Computed values

compound  symmetry  theory  result
monoclinic AuMo6Se6  C2/m  r²SCAN+rVV10  mean Bader basin volume (Au) 23.1 Å³; mean Bader basin volume (Mo) 14.5 Å³; mean Bader basin volume (Se) 28.6 Å³
rhombohedral Ca2YSbO6  R-3  r²SCAN  mean Bader basin volume (Ca) 12.4 Å³; mean Bader basin volume (Y) 12.2 Å³; mean Bader basin volume (Sb) 8.8 Å³; mean Bader basin volume (O) 14.7 Å³